## In₂Pd (P4/mmm)
HSE06 results
near-Fermi-level density of states (DOS, window half-width ≈ 0.2 eV): 0.329 states/eV per atom
average Fermi velocity: 11.21 10⁵ m/s

## GaGe₂SbSe₅ (P3m1), on the lattice of ScGe2SbSe5
r2SCAN+rVV10 results
near-Fermi-level density of states (DOS, window half-width ≈ 0.2 eV): 0.238 states/eV per atom

## Sc2NbZn (P4/mmm), on the lattice of Sc2ZrZn
PBEsol results
near-Fermi-level density of states (DOS, window half-width ≈ 0.2 eV): 0.963 states/eV per atom
average Fermi velocity: 2.929 10⁵ m/s

## ordered Ba₀.₅Ca₀.₅Mg (P4/mmm), on the lattice of BaSrMg2
MS0 results
near-Fermi-level density of states (DOS, window half-width ≈ 0.2 eV): 0.924 states/eV per atom
average Fermi velocity: 4.044 10⁵ m/s

## HfZrS2Te2 (Cm)
SCAN+rVV10 results
near-Fermi-level density of states (DOS, window half-width ≈ 0.2 eV): 0.087 states/eV per atom

## Hf₂N₃Y (P-3m1), -1% uniaxial strain along [0001]
mBEEF results
near-Fermi-level density of states (DOS, window half-width ≈ 0.2 eV): 0.237 states/eV per atom
strain energy: 1.508 meV/atom
uniaxial stress (tension positive): -3.844 GPa

## Ag₂Al₂Ga (P-3m1), on the lattice of Pd2GaAl2
r2SCAN results
near-Fermi-level density of states (DOS, window half-width ≈ 0.2 eV): 0.264 states/eV per atom
ħω_p (directional average): 6.612 eV
bare in-plane plasma frequency ω_p,ab: 7.066 eV
ω_p ∥ c: 5.594 eV
direction-averaged ρλ: 12.47 10⁻¹⁶ Ω m²
basal-plane ρλ: 11.14 10⁻¹⁶ Ω m²

## PdSb2 (Pnnm), +1.2% uniaxial strain along [010]
PBEsol results
near-Fermi-level density of states (DOS, window half-width ≈ 0.2 eV): 0.389 states/eV per atom
strain energy: 1.498 meV/atom
uniaxial stress (tension positive): 1.643 GPa

## AgBaGa₃ (I4mm), +0.8% biaxial strain in the (001) plane
OFR2 results
near-Fermi-level density of states (DOS, window half-width ≈ 0.2 eV): 0.420 states/eV per atom
strain energy: 1.072 meV/atom
⟨σ_∥⟩ (tension positive): 0.625 GPa

## Cu₂Si₂Y (I4/mmm)
PBEsol results
near-Fermi-level density of states (DOS, window half-width ≈ 0.2 eV): 0.232 states/eV per atom
polycrystalline shear modulus in the Voigt-Reuss-Hill approximation: 77.71 GPa
VRH Young's modulus: 193.7 GPa
C11: 222.1 GPa
C12: 57.35 GPa
C13: 92.73 GPa

## L12 GeNi₃
MS-PBEl results
remark: doubtful: the average over energy may be far from the value at the Fermi level itself, and can even change the other way
near-Fermi-level density of states (DOS, window half-width ≈ 0.2 eV): 0.594 states/eV per atom

## Pb2SiGe3 (Cm)
HSE06 results
near-Fermi-level density of states (DOS, window half-width ≈ 0.2 eV): 0.038 states/eV per atom
polycrystalline shear modulus in the Voigt-Reuss-Hill approximation: 34.45 GPa
VRH Young's modulus: 84.75 GPa
VRH Poisson's ratio: 0.230
longitudinal acoustic velocity (polycrystalline average): 3.858 km/s
polycrystalline shear wave velocity: 2.284 km/s

## TaW4Mo (Cmm2)
r2SCAN results
near-Fermi-level density of states (DOS, window half-width ≈ 0.2 eV): 0.395 states/eV per atom
ħω_p (directional average): 6.470 eV
direction-averaged ρλ: 10.24 10⁻¹⁶ Ω m²

## PtGe2 (Pnnm)
MS-B86bl results
near-Fermi-level density of states (DOS, window half-width ≈ 0.2 eV): 0.347 states/eV per atom

## HfLuZr₂ (Cmmm), on the lattice of ScHfZr2
HSE12s results
near-Fermi-level density of states (DOS, window half-width ≈ 0.2 eV): 1.140 states/eV per atom
average Fermi velocity: 4.145 10⁵ m/s

## InSbSn (P3m1), -1.5% uniaxial strain along [0001]
rev-vdW-DF2 results
near-Fermi-level density of states (DOS, window half-width ≈ 0.2 eV): 0.403 states/eV per atom
strain energy: 0.488 meV/atom
uniaxial stress (tension positive): -0.391 GPa

## ZrSn (Cmcm)
PBEsol results
near-Fermi-level density of states (DOS, window half-width ≈ 0.2 eV): 0.451 states/eV per atom

## PtAl5 (P-3m1)
OFR2 results
near-Fermi-level density of states (DOS, window half-width ≈ 0.2 eV): 0.382 states/eV per atom

## GePdSe₄ (P2/m)
r2SCAN+rVV10 results
near-Fermi-level density of states (DOS, window half-width ≈ 0.2 eV): 0.126 states/eV per atom

## Ag₂Al₃Ni (P4/mmm), on the lattice of Rh2NiAl3
HSE12s results
near-Fermi-level density of states (DOS, window half-width ≈ 0.2 eV): 0.134 states/eV per atom

## As₂B₃InSb₂ (P-4m2), on the lattice of InB3P2Sb2
AM05 results
near-Fermi-level density of states (DOS, window half-width ≈ 0.2 eV): 0.048 states/eV per atom

## AlCu₂Ni (Pmm2), on the lattice of IrNiCu2
PBEsol results
near-Fermi-level density of states (DOS, window half-width ≈ 0.2 eV): 0.429 states/eV per atom
average Fermi velocity: 5.625 10⁵ m/s
ħω_p (directional average): 6.299 eV
direction-averaged ρλ: 8.567 10⁻¹⁶ Ω m²

## CrTi₄ (I4/m), +3% biaxial strain in the (001) plane
BLYP results
near-Fermi-level density of states (DOS, window half-width ≈ 0.2 eV): 1.486 states/eV per atom
strain energy: 16.79 meV/atom
⟨σ_∥⟩ (tension positive): 5.180 GPa

## CoPtSi₄ (P4/mmm), at 12 GPa
BEEF-vdW results
near-Fermi-level density of states (DOS, window half-width ≈ 0.2 eV): 0.207 states/eV per atom